Relaxed structures from a DFT study of the gas-phase ligand exchange Zr(CH3)F3 + Al(CH3)3 → Zr(CH3)2F2 + Al(CH3)2F

They can include metastable forms and fragments. Learned potentials proposed many of the starting structures.

The products' complex (1 Al, 4 C, 3 F, 12 H and 1 Zr atoms, singlet), relaxed in ωB97X-D3(BJ):
21
pbc="F F F"
Zr -1.047 -0.161 -1.16
C -1.87 1.87 -1.295
H -2.406 2.047 -2.242
H -1.076 2.632 -1.2
H -2.577 2.024 -0.458
F -0.252 0.281 0.805
F 1.047 -0.531 -1.071
F -1.083 -0.718 -2.982
Al 1.513 -0.092 0.644
C -2.526 -1.514 -0.264
H -2.037 -2.376 0.225
H -3.242 -1.903 -1.008
H -3.091 -0.969 0.515
C 1.918 -1.722 1.615
H 1.163 -2.507 1.442
H 1.96 -1.547 2.704
H 2.896 -2.14 1.32
C 2.517 1.569 0.607
H 2.604 2.014 1.613
H 3.544 1.417 0.234
H 2.043 2.325 -0.043

An intermediate (1 Al, 4 C, 3 F, 12 H and 1 Zr atoms, singlet), relaxed in ωB97X-D3(BJ):
21
pbc="F F F"
Zr -0.712 -1.096 -1.031
C 0.61 -0.842 -2.78
H 1.508 -1.481 -2.729
H 0.932 0.205 -2.909
H 0.039 -1.135 -3.681
F -2.464 -1.236 -1.765
F -0.845 1.086 -0.837
F -0.281 -2.895 -0.541
Al -0.098 0.871 0.782
C -1.408 -0.59 1.37
H -1.289 -0.304 2.432
H -2.473 -0.423 1.135
H -1.227 -1.68 1.395
C 1.51 -0.202 0.246
H 1.586 -1.241 -0.124
H 2.194 0.394 -0.379
H 1.969 -0.276 1.252
C 0.084 2.461 1.87
H 0.741 3.207 1.393
H -0.891 2.946 2.043
H 0.516 2.231 2.859
